Simulation summary

compound, symmetry, theory, formation energy per atom [eV/atom]
La4ScIn3, I4/mmm, r2SCAN, -0.45
FrRb4Au5, P4/mmm, r2SCAN, -0.30
Ba3ScNp2O9, Cm, r2SCAN+U, -3.45
Ca2Mg12Pd7, P-6, r2SCAN, -0.51
Tc3Se4I, P2_1/c, r2SCAN+rVV10, -0.60
C8H14CoO12, P-1, r2SCAN+U+rVV10, -0.87
Ag5Al3, C2/m, r2SCAN, -0.03
Ba2Sr2CaTi5O15, Pm, r2SCAN, -3.42
Ta4Mn5Al, P4/mmm, r2SCAN, -0.13
Ba2Zn2I, R-3m, r2SCAN+rVV10, -0.83
C8H12FN7O3, P-1, r2SCAN+rVV10, -0.44
AgTiS2, R-3m, r2SCAN, -1.06